Calculated properties

Formula & Space group & System & Functional & Remark & Result \\
\hline
aqueous cleavage of the Si-O bond of SiF3-OSO2OH (a cluster model of SiO2 in sulfuric acid) by water & - & neat H₂O, associative path, 3 added explicit H₂O & ωB97M-V/C-PCM//B3LYP-D4 & this method missed its lab check & product-complex free energy at 25 °C, referenced to the free reactants -47.9 kJ/mol \\
amorphous In-Ga-Zn oxide (In:Ga:Zn = 4:1:1) & - & In atom (bonded to 6 O; 2.87 Å from the defect) at interstitial H (charge +1; as a hydroxyl; nearest metals In at 2.7 Å, In at 2.8 Å, In at 2.9 Å, In at 3.0 Å and In at 3.1 Å) & LAK on r²SCAN geometries & such values missed their lab check, which had only other elements; a learned potential made the glass; includes a lasting rearrangement of the glass & C_Q(¹¹⁵In) 226 MHz \\
CH3CH2CH2 on the (10-11) surface of ruthenium & - & - & optB88-vdW//rev-vdW-DF2 & the same calculation in rev-vdW-DF2 missed its lab check & E_f (vs. CH4(g), H2(g)) 1.14 eV \\
gas-phase ligand exchange Rh(acac)3 + AlH3 → RhH(acac)2 + AlH2(acac) & - & acac: acetylacetonate & PW6B95-D3(BJ)//ωB97X-D3(BJ) & not checked against measurements & activation enthalpy ΔH‡ at 298 K for the singlet pathway from isolated reactants 27.1 kJ/mol \\
freestanding Hf0.5Zr0.5O2 membrane with (011) faces and 12 cation layers, derived from the polar oIII polymorph (Pca2_1) & - & polarization along the c axis, alternating Hf/Zr layers, per 37 Å² surface cell: 3 adsorbed H2O per side, 1 H⁺ moved from the positive to the negative side & r²SCAN+rVV10 & not checked against measurements; some molecules are loosely bound and turn easily; sensitive to the arrangement of H & vacuum level difference between the polar faces (positive minus negative) 0.02 eV \\
reaction Mo((CH3)3CN)2(N(CH3)2)* → Mo((CH3)3CN)(N(CH3)2)* + (CH3)3CN* on Mo(111) & - & - & rev-vdW-DF2 & - & Mo-N bond length in the transition state (breaking bond) 2.62 angstrom; imaginary frequency of the transition state (magnitude, rigid slab) 114 1/cm; transition-state net Bader charge of the adsorbate -1.45 e; ΔE_ZPE‡ for the forward reaction -0.02 eV \\
InGaZnO4 (amorphous, low density, 5.24 g/cm³) & - & O atom (bonded to 2 In, 1 Ga and 1 Zn; to 1 In, 1 Ga and 2 Zn without the defect; 2.50 Å from the defect) at an O vacancy holding one H (charge +1; as H on metal; the missing O was bonded to 2 In and 1 Zn; nearest metals In at 2.0 Å, In at 2.1 Å, Zn at 2.2 Å, Zn at 3.1 Å and Ga at 3.2 Å) & r²SCAN & such values missed their lab check; a learned potential made the glass & C_Q (e²qQ/h) of ¹⁷O -3.61 MHz; EFG asymmetry parameter η 0.75 \\
amorphous CaMgSi2O6 & - & reaction Ca-O + H2O → Ca-OH + H-O of one molecule with one Ca-O bond, at one 2.36 Å bond picked as typical, with the attacked Ca bonded to 6 O, and the leaving O to 1 Si, 1 Mg and 1 Ca at angles of 104° and 129° to the bond & PBE0-D3(BJ) on r²SCAN+rVV10 geometries & a learned potential made the glass; the attacked bond doesn't fully break & theoretical E_g (Γ point, TS) 6.24 eV; theoretical E_g (supercell, Γ, product state) 6.21 eV \\
isolated neutral Ga–Ag diatomic system & - & lowest unrestricted SCF solution located & scalar-relativistic r²SCAN & - & ⟨S²⟩ at 0.3 Å 2.01; ⟨S²⟩ at 0.35 Å 0.00; ⟨S²⟩ at 0.4 Å 0.00; ⟨S²⟩ at 0.45 Å 0.00; ⟨S²⟩ at 0.5 Å 2.01; ⟨S²⟩ at 0.6 Å 2.01 \\
SiH2Cl2 adsorbed on Co/Si-terminated CoSi(100) & - & - & r²SCAN+rVV10//rev-vdW-DF2 & the same calculation in rev-vdW-DF2 missed its lab check on binding energies; some starts fell apart, so it may be short-lived; the slab's lower magnetic state isn't used & harmonic ΔG_ads at 200 °C, 10 Pa -0.60 eV; harmonic ΔG_ads at 300 °C, 10 Pa -0.35 eV; harmonic ΔG_ads at 400 °C, 10 Pa -0.09 eV \\
CsCl-type NiAl(110) / Si-terminated fluorite NiSi2(111) junction & - & stack order bottom → top, 12:11 coincidence-lattice match, strained by at most 1.8%, twist angle 6° between consecutive crystals' close-packed rows & GGA-PBEsol & the same calculation in r2SCAN missed its lab check; an idealized interface & work of adhesion of NiSi2 on NiAl 2.23 J/m2 \\
diamond (carbon) & - & boron on a lattice site, defect charge -1, concentration 1e20 cm⁻³, carrier-phonon scattering not included & PBEsol (partly with r²SCAN force constants) + T-matrix and Boltzmann transport & the same calculation in r2SCAN missed its lab check on dopants that give free carriers & κ_L (300 K, defect mass perturbation only) 2280 W/m·K; κ_L (300 K, defect IFC perturbation only) 2000 W/m·K \\
gaseous Co(tBu-dad) & - & name: (1,4-di-tert-butyl-1,4-diazabutadiene)cobalt & binary-encounter-Bethe (BEB) theory on Hartree-Fock orbitals with an ωB97M-V threshold & not checked against measurements; its ionization threshold is unsure; Hartree-Fock's electronic state may differ from DFT's; a ground state's spin is unsure & electron-impact TICS at 50 eV 29.2 Å²; electron-impact TICS at 70 eV 31.2 Å²; electron-impact TICS at 100 eV 30.7 Å²; electron-impact TICS at 200 eV 24.9 Å²; electron-impact TICS at 500 eV 15.0 Å²; electron-impact TICS at 1000 eV 9.19 Å² \\
LaCl3(10-10) & - & reaction La* + TMEDA(g) → La(TMEDA)* (TMEDA = tetramethylethylenediamine) at a top La atom (originally bonded to 8 Cl), 1.96 nm² cell & HSE06-D3(BJ)//r²SCAN+rVV10 & not checked against measurements; a state may be metastable & ligand uptake energy (negative = exothermic) -1.30 eV \\
H2O on unpassivated RuAl(110) & - & molecularly adsorbed at 1.00 per nm² & RPBE & - & shortest O(adsorbate)-Ru(surface) bond length 2.46 angstrom \\
Sn substituted for Cu at the (211) twin boundary of θ-phase CuAl2 & - & one segregated atom for every 0.74 nm² of boundary & r²SCAN & not checked against measurements; a lower, rearranged form isn't counted & ΔE_seg for the lowest-energy segregation site, bulk CuAl2 substitutional reference (negative = attractive) -0.38 eV \\
SiF3-OSiH3 + OH⁻ + N(CH3)4⁺ reaction (aqueous, Si-O cleavage, SiO2 cluster model) & - & 3 extra explicit H2O, [preassociated etchant] = 1 M, associative mechanism & LC-ωPBE-D3(BJ)/SMD//B3LYP-D4 & this method missed its lab check; the change with temperature is unreliable & per-bond log10 TST rate (rate in s⁻¹) for 1 M preassociated etchant at T = 80 °C 2.4 \\
hydroxylated monoclinic HfO2(-111), with 2.3 terminal OH and 2.3 bridging OH per nm² & - & reaction Hf(NMe2)4 → Hf(NMe2)3* + NMe2* (with further changes of bonds; Hf(NMe2)4 = tetrakis(dimethylamido)hafnium), 1.31 nm² cell & rev-vdW-DF2//r²SCAN+rVV10 & not checked against measurements; other bonds change too & ΔE, separated reactants → adsorbed products, annealed surface -3.67 eV \\
elemental silicon & - & nitrogen at an interstitial site adjacent to carbon on a lattice site, lowest-energy configuration for each charge state & HSE06 & - & Ω_rel at q = 0 -20.7 Å³; minimum dE_f/dε over defect orientations for biaxial tensile strain in the (001) plane, charge state 0 65 meV/%; biaxial strain coefficient of the defect formation energy ((001) plane, tensile positive), highest value over all orientations, charge state 0 345 meV/%; strain derivative of the defect formation energy for uniaxial stress along [110] (tensile strain positive), charge state 0, minimum over defect orientations 14 meV/%; strain sensitivity of the defect formation energy under [110] uniaxial tensile stress, signed maximum over orientations (q = 0) 227 meV/% \\
AlZr & Cmcm & interstitial zirconium & PBEsol + transition-state theory with r²SCAN vibrations & the same calculation in r2SCAN missed its lab check on diffusion in compounds; its lowest form is Zr on Al's site plus Al interstitial & log10 D_d ∥ a (defect diffusivity in cm²/s, T = 300 °C) -11.8 \\
extra In atom in hydrogenated amorphous silicon carbide (SiC:H) with 42% H & - & in the 0 charge state, mean over the most stable site of each cell & PBEsol on r²SCAN geometries & not checked against measurements; the glass is a bond-switching model & insertion energy relative to bulk In 2.03 eV; insertion energy relative to an isolated In atom -0.69 eV \\
gas-phase electron-impact dissociative ionization AlH2(NH3) + e⁻ → H⁺ + AlH(NH3) + 2e⁻ & - & - & B2GP-PLYP-D3(BJ)//ωB97X-D3(BJ) & not checked against measurements & thermodynamic energy threshold E_thr at 0 K 16.07 eV \\
reaction cyclo[CH2CH2CH2CH2CH]* → cyclo[CH2CH2CH2CHCH]* + H* on Si-terminated hexagonal MoSi2(10-11) & - & - & rev-vdW-DF2 & this method missed its lab check & forward barrier E_a,fwd, referenced to the adsorbed reactant 1.33 eV \\
amorphous Ta2O5 with 4.7 OH/nm² & - & reaction Ru(tmm)(CO)3 → Ru(tmm)(CO)2* + CO (Ru(tmm)(CO)3 = tricarbonyl(trimethylenemethane)ruthenium) at a full inhibitor layer of acetic acid (bound by AcOH + OH* → C2H3O2* + H2O; 3.9 per nm²), supercell area of 1.27 nm² & r²SCAN+rVV10 & not checked against measurements; an unconfirmed saddle; one patch of a glass that a learned potential made; the reference layer relaxed to a lower form; the slab has a lower form & apparent barrier (transition state vs. separated reactants) 0.91 eV; barrier height measured from the adsorbed state 1.79 eV; transition-state energy difference between the inhibited and uninhibited surfaces (inhibited − uninhibited, each at its best site) 0.23 eV \\
fragmentation of adsorbed SiClOH into OH and SiCl adspecies on Si-terminated Mo5Si3(110) & - & - & RPBE//rev-vdW-DF2 & - & forward barrier E_a,fwd, referenced to the adsorbed reactant 1.00 eV \\
α-cristobalite SiO2(101) at a single-silanol coverage of 4.9 groups/nm² & - & etch step (*O)2Si(OH)2 + H2O(g) → (*O)Si(OH)3 + *OH (H2O breaking the Si-O back bond, with a neighbouring group of the surface as the proton's relay; once the site has reacted with 1 H2O), in-plane cell area of 1.63 nm² & r²SCAN+rVV10 & charges from the smooth valence density & summed Bader partial charge of the atoms supplied by the gas (transition state) -0.06 e \\
O adatom on freestanding 1L-WSe2 (2H, biaxial strain ε = +4%) & - & - & HSE06 & depends on the cell's size; the carrier is lower when delocalised; the same atoms are lower as another defect; such values missed their lab check & charge-state transition level (0/−) referenced to the VBM 1.74 eV; charge-state transition level (0/−) under the CBM -0.25 eV; ε(0/-1) vs. vacuum -3.86 eV \\
gas-phase ion-pair formation e⁻ + GaBr3(SMe2) → GaBr2(SMe2)⁺ + Br⁻ + e⁻ & - & - & PBE0-D3(BJ)//ωB97X-D3(BJ) & not checked against measurements & thermodynamic energy threshold E_thr at 0 K 6.84 eV \\
L10 CdPd & - & (111) single crystal, transport along [1-10], fully diffuse surface scattering (p = 0) & r²SCAN + a Boltzmann size-effect model & not checked against measurements; its bulk resistivity comes from a calculation that missed its lab check & line resistivity at 295 K (5 nm CD, aspect ratio 1) 37.0 uOhm cm; line resistivity at 295 K (10 nm CD, aspect ratio 1) 20.7 uOhm cm; line resistivity at 295 K (20 nm CD, aspect ratio 1) 12.4 uOhm cm \\
amorphous oxide with a metal composition of In:Ga:Zn = 2:1:2 & - & Zn atom (bonded to 5 O at 1.99 to 2.26 Å), pristine, quenched model 3 & HSE06 on r²SCAN geometries & such values missed their lab check; a learned potential made the glass & ⁶⁷Zn NMR quadrupolar coupling parameter C_Q 7.2 MHz \\
oxygen vacancy in a metal-insulator-metal structure with amorphous HfO2 and Ru(0001) electrodes & - & in a-HfO2, 5.5 Å from the outermost atomic plane of the electrode at interface 1, coordinated by 3 Hf, 10.5×10¹³ cm⁻² & HSE06 & one site in one model; the defect moves or rebonds away from this site; includes another atom's leaving its site; includes a wider rearrangement of the stack; a lone defect's would differ; run without spin; not checked against measurements & E_form (E_F = electrode Fermi level, μ referenced to molecular O2) 3.09 eV; scavenging energy for moving this site's O to an interstitial site inside the electrode (negative = favourable) 4.16 eV; energy to move O from this site to the nearer interface (negative if favorable) -0.40 eV \\
beta-trisilicon tetranitride & - & hydrogen at an interstitial site adjacent to a boron atom occupying a silicon lattice site, net magnetization 0 μB (q = 0), 1 μB (q = -1), metastable geometry for q = -1 & r²SCAN + one-dimensional multiphonon theory with HSE06 coupling & it has rearranged away from the named sites; one charge is never the lowest (negative U); one vibration describes it poorly; from an extrapolated curve; such values missed their lab check badly, and real capture can be far faster & direct multiphonon electron capture cross-section at room temperature, charge state 0 2e-18 cm² \\